Simulation summary

According to DFT-PBEsol, MgHg2STe2 (space group Cm, monoclinic) has a lowest q = 0 optical phonon frequency ν_opt (minus sign if imaginary) of 23.17 1/cm.
According to PET-OMat-S (machine-learned potential), K2FeO4 (space group Cmcm, orthorhombic) has a lowest q = 0 optical phonon frequency ν_opt (minus sign if imaginary) of 37.46 1/cm.
At the rVV10 level, C10H14O4Pt (space group P-1) (at 1.5 GPa) shows a lowest q = 0 optical phonon frequency ν_opt (minus sign if imaginary) of 67.46 1/cm.
According to MACE-MPA-0 (machine-learned potential), Ta4RhAl (space group I422, tetragonal) has a lowest q = 0 optical phonon frequency ν_opt (minus sign if imaginary) of 72.03 1/cm.
According to PET-OMat-S (machine-learned potential), Ga2CS (space group P-4m2, tetragonal) has a lowest q = 0 optical phonon frequency ν_opt (minus sign if imaginary) of 146.7 1/cm.
According to MACE-MPA-0 (machine-learned potential), Sr2Mo2NO5 (space group P4/mmm, tetragonal) has a lowest q = 0 optical phonon frequency ν_opt (minus sign if imaginary) of 52.13 1/cm.
At the MACE-MPA-0 (machine-learned potential) level, a sheet of As2Se3 (-1.2% biaxial strain in its plane) shows a lowest q = 0 optical phonon frequency ν_opt (minus sign if imaginary) of 36.90 1/cm.
At the PET-OMat-S (machine-learned potential) level, Sn5S2Se2Te (space group R3m, rhombohedral) shows a lowest q = 0 optical phonon frequency ν_opt (minus sign if imaginary) of 17.65 1/cm.
According to DFT-r2SCAN, Mg2SnSiN4 (space group I-4, tetragonal) (biaxially strained by -4.5% in the (001) plane, cell otherwise fixed) has a lowest q = 0 optical phonon frequency ν_opt (minus sign if imaginary) of 226.5 1/cm, a ⟨ε_∞⟩ of 4.637, a mean long-wavelength refractive index of 2.154 and a Δn (n_e − n_o) of 0.077.
At the SevenNet-0 (machine-learned potential) level, ZnAl4Sb4S (space group R3m, rhombohedral) shows a lowest q = 0 optical phonon frequency ν_opt (minus sign if imaginary) of 34.09 1/cm.
At the MACE-MPA-0 (machine-learned potential) level, CuAs3O8 (space group C2/m, monoclinic) shows a lowest q = 0 optical phonon frequency ν_opt (minus sign if imaginary) of 50.79 1/cm.
At the PET-OMat-S (machine-learned potential) level, Ni13Co2 (space group C2/m, monoclinic) shows a lowest q = 0 optical phonon frequency ν_opt (minus sign if imaginary) of 129.2 1/cm.
At the DFT-HSE06 level, TaPt2Al2Ge (space group I4/mmm, tetragonal) shows a lowest q = 0 optical phonon frequency ν_opt (minus sign if imaginary) of -62.78 1/cm.
According to SevenNet-l3i5 (machine-learned potential), Zr3CrSi4C8 (space group P1) has a lowest q = 0 optical phonon frequency ν_opt (minus sign if imaginary) of 114.6 1/cm.
At the PET-MAD-S 1.6 (machine-learned potential) level, Pb5HgSSe5 (space group R3, rhombohedral) shows a lowest q = 0 optical phonon frequency ν_opt (minus sign if imaginary) of -31.20 1/cm.
At the SevenNet-l3i5 (machine-learned potential) level, Sr3In4O9 (space group R32) shows a lowest q = 0 optical phonon frequency ν_opt (minus sign if imaginary) of -53.89 1/cm.